Calculated properties

Ni7Zn6Ge2 [Fd-3m] by DFT-r2SCAN → average Bader charge of Ni -0.23 e, average Bader charge of Zn 0.28 e, average Bader charge of Ge -0.04 e
Ba2Sb2O7 [Imma] by DFT-r2SCAN → average Bader charge of Ba 1.61 e, average Bader charge of Sb 3.05 e, average Bader charge of O -1.33 e
chromium nickel arsenide CrNi5As [P4/mmm] by DFT-r2SCAN → average Bader charge of Cr 0.86 e, average Bader charge of Ni -0.13 e, average Bader charge of As -0.21 e
iron phosphide FeP3 [P-1] by DFT-r2SCAN → average Bader charge of Fe 0.38 e, average Bader charge of P -0.13 e
C12H12N2 [P-1] by r2SCAN+rVV10 → average Bader charge of C 0.13 e, average Bader charge of H 0.09 e, average Bader charge of N -1.31 e
calcium zirconium tungsten oxide CaZrWO6 [P-31c] by DFT-r2SCAN → average Bader charge of Ca 1.68 e, average Bader charge of Zr 2.66 e, average Bader charge of W 3.14 e, average Bader charge of O -1.25 e
Y8Ge3PS4 [R-3m] by DFT-r2SCAN → average Bader charge of Y 1.79 e, average Bader charge of Ge -2.05 e, average Bader charge of P -1.95 e, average Bader charge of S -1.55 e
Ca2Fe(BO3)2 [P-1] by r2SCAN+U → average Bader charge of Ca 1.63 e, average Bader charge of Fe 1.50 e, average Bader charge of B 2.40 e, average Bader charge of O -1.59 e
zirconium gold tin carbide Zr4AuSnC2 [P-6m2] by DFT-r2SCAN → average Bader charge of Zr 1.68 e, average Bader charge of Au -1.32 e, average Bader charge of Sn -0.99 e, average Bader charge of C -2.20 e
Cs2UO2F4 [C2/m] by DFT-r2SCAN → average Bader charge of Cs 0.93 e, average Bader charge of U 3.14 e, average Bader charge of O -0.98 e, average Bader charge of F -0.76 e
Y3Ga5SnO14 [P321] by DFT-r2SCAN → average Bader charge of Y 2.31 e, average Bader charge of Ga 1.93 e, average Bader charge of Sn 2.56 e, average Bader charge of O -1.37 e
alpha-cobalt(II) metavanadate by r2SCAN+U → average Bader charge of Co 1.52 e, average Bader charge of V 2.33 e, average Bader charge of O -1.03 e